Task: estimate the r2SCAN molecular dynamics result for the recoil ejection of NH2 from the surface of NH2/NH-terminated β-Si3N4(0001) (6.0 and 6.0 nm⁻², respectively) (5.573 eV of recoil energy imparted along the outward normal to the entire NH2 moiety, attached via 1 N–Si bond with its N lying 0.86 Å beneath the topmost atom, 1.50 nm² simulation cell, 0 K, single run).
Answer: normal component of the NH2 kinetic energy after 6.61 fs 4.21 eV, normal component of the NH2 kinetic energy after 14.99 fs 2.30 eV, normal component of the NH2 kinetic energy after 26.63 fs 0.96 eV, normal component of the NH2 kinetic energy after 44.63 fs 0.49 eV, normal component of the NH2 kinetic energy after 67.13 fs 0.32 eV and normal component of the NH2 kinetic energy after 95.63 fs 0.22 eV